Simulation summary

amorphous In-Ga-O with In:Ga = 1:5, Ga atom (bonded to 5 O; 3.69 Å from the defect) at an O vacancy (charge +2; the missing O was bonded to 3 Ga; nearest metals Ga at 1.8 Å, Ga at 1.9 Å, Ga at 3.3 Å, Ga at 3.5 Å and Ga at 3.6 Å) | DFT-r2SCAN (remark: not checked against measurements; a learned potential made the glass; includes a lasting rearrangement of the glass; without the cell's charged background, about 0.2 eV higher per unit of positive charge; with the core hole its sign may differ) | initial-state Ga 1s binding-energy shift (relative to its element's mean in the defect-free film): 0.21 eV | initial-state Ga 1s binding-energy shift (relative to the same atom without the defect): -0.03 eV
amorphous 1:1:4 indium-gallium-zinc oxide, Ga atom (with a share of the trapped electrons; neighbours O at 1.89, 1.90 and 2.00 Å; nearest metal Ga at 2.65 Å; 1.51 Å from the defect) at an O vacancy (charge 0; the missing O was bonded to 2 Ga and 2 Zn; nearest metals Ga at 1.5 Å, Ga at 1.6 Å, Zn at 2.5 Å, Zn at 2.8 Å and Zn at 3.3 Å) | DFT-r2SCAN (remark: not checked against measurements; a learned potential made the glass; includes a lasting rearrangement of the glass; with the core hole its sign may differ) | initial-state Ga 1s binding-energy shift (relative to its element's mean in the defect-free film): 0.11 eV | initial-state Ga 1s binding-energy shift (relative to the same atom without the defect): -0.08 eV
amorphous 1:4:1 indium-gallium-zinc oxide, Ga atom (bonded to 4 O; 3.34 Å from the defect) at interstitial H (charge -1; as H on metal; nearest metals Ga at 1.7 Å, Zn at 1.9 Å, Zn at 2.6 Å, Ga at 3.1 Å and Ga at 3.3 Å) | DFT-r2SCAN (remark: not checked against measurements; a learned potential made the glass; usually not the lowest form at this charge; without the cell's charged background, about 0.2 eV higher per unit of positive charge; with the core hole its sign may differ) | initial-state Ga 1s binding-energy shift (relative to its element's mean in the defect-free film): 0.29 eV | initial-state Ga 1s binding-energy shift (relative to the same atom without the defect): 0.17 eV
Ga2O3 with an amorphous structure, Ga atom (bonded to 5 O; 3.98 Å from the defect) at an O vacancy holding one H (charge +1; as H on metal; the missing O was bonded to 3 Ga; nearest metals Ga at 1.8 Å, Ga at 2.2 Å, Ga at 2.3 Å, Ga at 3.1 Å and Ga at 3.6 Å) | DFT-r2SCAN (remark: not checked against measurements; a learned potential made the glass; without the cell's charged background, about 0.2 eV higher per unit of positive charge; with the core hole its sign may differ) | initial-state Ga 1s binding-energy shift (relative to its element's mean in the defect-free film): -0.10 eV | initial-state Ga 1s binding-energy shift (relative to the same atom without the defect): 0.00 eV
amorphous InGaZnO4 with a low mass density of 5.24 g cm⁻³, Ga atom (with a share of the trapped electrons; neighbours O at 1.85, 1.93 and 1.98 Å; nearest metal Ga at 2.55 Å; 1.46 Å from the defect) at an O vacancy (charge 0; the missing O was bonded to 2 Ga and 1 Zn; nearest metals Ga at 1.3 Å, Ga at 1.5 Å, Zn at 3.1 Å, Ga at 3.9 Å and In at 3.9 Å) | DFT-r2SCAN (remark: not checked against measurements; a learned potential made the glass; with the core hole its sign may differ) | initial-state Ga 1s binding-energy shift (relative to its element's mean in the defect-free film): -0.09 eV | initial-state Ga 1s binding-energy shift (relative to the same atom without the defect): 0.30 eV
amorphous Ga-Zn-O with Ga:Zn = 1:1, Ga atom (bonded to 4 O; 3.72 Å from the defect) at interstitial H (charge +1; as a hydroxyl; nearest metals Ga at 2.4 Å, Zn at 2.6 Å, Zn at 2.6 Å, Ga at 2.6 Å and Zn at 2.7 Å) | DFT-r2SCAN (remark: not checked against measurements; a learned potential made the glass; without the cell's charged background, about 0.2 eV higher per unit of positive charge; with the core hole its sign may differ) | initial-state Ga 1s binding-energy shift (relative to its element's mean in the defect-free film): 0.46 eV | initial-state Ga 1s binding-energy shift (relative to the same atom without the defect): 0.04 eV
amorphous In-Ga oxide (In:Ga = 1:2), Ga atom (bonded to 5 O; 3.70 Å from the defect) at an O vacancy holding one H (charge -1; as H on metal; the missing O was bonded to 1 In and 3 Ga; nearest metals Ga at 1.4 Å, Ga at 2.0 Å, Ga at 2.3 Å, In at 3.1 Å and Ga at 3.3 Å) | DFT-r2SCAN (remark: not checked against measurements; a learned potential made the glass; metals trap two of the electrons, and in HSE06 such forms are almost never as stable as charge +1; without the cell's charged background, about 0.2 eV higher per unit of positive charge; with the core hole its sign may differ) | initial-state Ga 1s binding-energy shift (relative to its element's mean in the defect-free film): -0.57 eV | initial-state Ga 1s binding-energy shift (relative to the same atom without the defect): 0.03 eV
amorphous Ga-Zn-O with Ga:Zn = 2:1, Ga atom (bonded to 4 O and 1 H; to 4 O without the defect; 1.51 Å from the defect) at an O vacancy holding one H (charge -1; as H on metal; the missing O was bonded to 3 Ga; nearest metals Ga at 1.5 Å, Ga at 2.0 Å, Zn at 2.7 Å, Ga at 2.8 Å and Zn at 3.4 Å) | DFT-r2SCAN (remark: not checked against measurements; a learned potential made the glass; metals trap two of the electrons; without the cell's charged background, about 0.2 eV higher per unit of positive charge; with the core hole its sign may differ) | initial-state Ga 1s binding-energy shift (relative to its element's mean in the defect-free film): -0.01 eV | initial-state Ga 1s binding-energy shift (relative to the same atom without the defect): 0.12 eV